First-principles data

According to RPBE, a lone Ru adatom on the Bi-alloyed Co(0001) surface, with Bi in 25% of top-layer sites (remark: the adatom is metastable, as it's lower once it enters or rearranges the surface; the added element's arrangement is assumed) has an energy change on exchange with a surface atom of -1.756 eV. According to PBEsol, a lone Ru adatom on the W-alloyed Cu(111) surface, with W in 25% of top-layer sites (remark: the adatom is metastable, as it's lower once it enters or rearranges the surface; the added element's arrangement is assumed) has an energy change on exchange with a surface atom of -1.327 eV. According to PBEsol, a lone Mo adatom on the Sn-alloyed Ru(0001) surface, with Sn in 25% of top-layer sites (remark: the added element's arrangement is assumed) has an energy change on exchange with a surface atom of -1.798 eV. According to r2SCAN+rVV10, a lone Mo adatom on the Ir-alloyed Ta(110) surface, with Ir in 25% of top-layer sites (remark: the added element's arrangement is assumed) has an energy change on exchange with a surface atom of -0.005 eV. According to r2SCAN+rVV10, a single W adatom on the W_0.75Pd_0.25 surface alloy on W(110) (alloyed in the top layer only) (remark: the added element's arrangement is assumed) has an energy change on exchange with a surface atom of -2.324 eV. At the r2SCAN+rVV10 level, a single Mo adatom on Al(100) (remark: the adatom is metastable, as it's lower once it enters or rearranges the surface; functionals disagree on its spin) shows an energy change on exchange with a surface atom of -1.698 eV. According to r2SCAN+rVV10, a lone Ru adatom on the Bi-alloyed Mo(110) surface, with Bi in 25% of top-layer sites (remark: the adatom is metastable, as it's lower once it enters or rearranges the surface; the adatom is partly embedded, or the surface buckles under it; the added element's arrangement is assumed) has an energy change on exchange with a surface atom of -1.912 eV.